Computed values

Cu₂CdGeTe₄ in I-4, No. 82, -3% biaxial strain in the (001) plane
functional: r²SCAN
atomic volume: 28.0 Å³ per atom

CoPtBr6 in C2/m, spins alternating (110) planes
functional: rVV10
magnetic moment: 0.00 μB per atom

ordered W₀.₇₅Mo₀.₂₅N in Cm, No. 8
functional: r²SCAN
lattice parameter along the a axis: 5.726 Å
b-axis length: 11.53 Å
c-axis length: 2.862 Å
volumetric mass density: 14.28 g/cm^3
average nearest-neighbor distance ⟨d_NN⟩: 2.176 Å

lead mercury sulfide (PbHg₄S₅) in I-4m2, No. 119
functional: AM05
atomic volume: 27.0 Å³ per atom

TaSn4S6Se4 in P3m1
functional: r2SCAN+D3(BJ)-ATM+SOC
average DOS within approximately ±0.4 eV of the Fermi level: 0.176 states/eV per atom

YCd2Al2 in I4/mmm
functional: r²SCAN
volumetric mass density: 5.666 g/cm^3
average nearest-neighbor distance ⟨d_NN⟩: 2.799 Å
lattice parameter along the a axis: 4.236 Å
c-axis length: 12.01 Å
average Cd-site bond length (5 nearest neighbors): 2.691 Å

In₂ScB₂N₅ in R3m, No. 160, on the lattice of In2GaB2N5
functional: MS0
remark: doubtful
directionally averaged hole effective mass (harmonic mean): 0.628 m_0

magnesium copper scandium sulfide (Mg₂CuScS₄) in I-42m, No. 121
functional: r²SCAN
bulk elastic modulus: 66 GPa

GaAs5 in Cc
functional: rev-vdW-DF2
E_f: 0.06 eV atom⁻¹

bismuth gallium chloride (BiGaCl₆) in R-3, No. 148
functional: GGA-PBEsol
atomic volume: 24.5 Å³ per atom

GaAlB₂As₄ in P1, No. 1
functional: HSE
ΔE relative to the Amm2 configuration: 20.15 meV/atom

aluminum tantalum niobium oxide (Al₄Ta₃NbO₁₆) in C2, No. 5
functional: MACE-MPA-0 (machine-learned potential)
frequency of the lowest Γ-point optical mode (negative values denote imaginary frequencies): 94.60 cm^-1

zirconium aluminum nitride (Zr₃AlN) in Cmcm, No. 63
functional: r2SCAN-L
average DOS within approximately ±0.2 eV of the Fermi level: 0.572 states/eV per atom

Hf₂OsIn intermetallic in P4/mmm, No. 123
functional: GGA-PBEsol
atomic volume: 19.2 Å³ per atom

Al₂SbBi in P-4m2, No. 115, on the lattice of Ga2SbBi
functional: PET-OMAD-S (machine-learned potential)
elastic stiffness c44: 33.05 GPa
Voigt-Reuss-Hill Poisson ratio ν_VRH: 0.283
v_L (polycrystal): 4.006 km/s
polycrystalline transverse sound velocity: 2.203 km/s
elastic Debye temperature θ_D: 235.2 K

AgCrP₂S₆ (silver chromium thiophosphate) in P2/c, No. 13, +2.4% uniaxial strain along [001], other dimensions held
functional: rev-vdW-DF2
remark: not the ground state; doubtful
directionally averaged hole effective mass (harmonic mean): 1.171 m_0